Computed values

orthorhombic Co₂Sc₃Zr (Pmc2₁, orthorhombic)
functional: DFT-r2SCAN
plasma frequency ωp: 2.22 eV
RMS Fermi velocity: 1.96 ×10⁵ m/s
ρ0λ product: 21.2 ×10⁻¹⁶ Ω m²
minimum unscreened plasma frequency: 1.75 eV
largest principal value of ωp: 2.92 eV
resistivity × MFP along the best axis: 12.0 ×10⁻¹⁶ Ω m²

tetragonal FrRb₃S₂ (P4̄m2, tetragonal)
functional: r²SCAN+rVV10
enthalpy of formation: -1.20 eV/atom

orthorhombic Al₆Au₂Zn (Immm, orthorhombic)
functional: DFT-r2SCAN
shear modulus μ: 51.1 GPa
modulus of elasticity in tension: 132 GPa
negative ratio of transverse to axial strain: 0.29
crystallographic density Dx: 6.45 g cm⁻³
inverse volume compressibility: 106 GPa
universal anisotropy index A^U: 0.52

monoclinic C₃Sc₂Sn₃Zr₄ (C2/c, monoclinic)
functional: DFT-r2SCAN
number of electrons in occupied 3d states per Sc atom: 1.8
mean energy of the filled scandium 3d states measured from the Fermi level: -2.24 eV
number of electrons in occupied 4d states per Zr atom: 2.9
number of electrons in occupied 5s states per Sn atom: 1.5
mean energy of the filled tin 5s states measured from the Fermi level: -7.42 eV
number of electrons in occupied 5p states per Sn atom: 2.8